Simulation summary

formula  case  method  remark  result
amorphous Si₃N₄, surface groups: 4.3 NH₂/nm² + 4.3 NH/nm²  reaction N-H* + Ru(tmm)(CO)3 → N-Ru(CO)3(tmm·H)* (Ru(tmm)(CO)3 = tricarbonyl(trimethylenemethane)ruthenium) at a full inhibitor layer of 2,2,6,6-tetramethyl-3,5-heptanedione (enol) (bound by Hthd + NH2* → C11H19O2* + NH3; 1.7 per nm²), less one molecule per cell,, surface cell area 1.16 nm², p = 10 Pa  transition-state theory on HSE06-D3(BJ)//r2SCAN+rVV10  not checked against measurements; from a constrained structure, not a true saddle; its edge-sharing tetrahedra may be unusually reactive; one patch of a glass that a learned potential made; the product can fall back, so it assumes a further step that takes 1 s; the reference layer relaxed to a lower form; the slab has a lower form; the true top may be higher; with estimated vibrations  log10 of the net rate per site in s⁻¹ at 150 °C, ignoring competing reactions -11.9; log10 of the net rate per site in s⁻¹ at 250 °C, ignoring competing reactions -12.2; log10 of the net rate per site in s⁻¹ at 350 °C, ignoring competing reactions -12.4
Cu native-oxide surrogate, Cu₂O(100) with 5.6 bridging OH per square nanometer  reaction O-H* + Ru(PhEt)(Et-chd) → O-Ru(PhEt)(Et-chd·H)* (Ru(PhEt)(Et-chd) = (1-ethyl-1,4-cyclohexadiene)(ethylbenzene)ruthenium), surface cell area 1.43 nm², p = 10 Pa  transition-state theory on r2SCAN+rVV10  this method missed its lab check on sticking probabilities; a lower path may exist; crowded by its periodic images; the product can fall back, so it assumes a further step that takes 1 s  log10 of the net rate per site in s⁻¹ at 150 °C, ignoring competing reactions -9.9; log10 of the net rate per site in s⁻¹ at 250 °C, ignoring competing reactions -11.1; log10 of the net rate per site in s⁻¹ at 350 °C, ignoring competing reactions -11.8; log10 of the net rate per site in s⁻¹ at 450 °C, ignoring competing reactions -12.4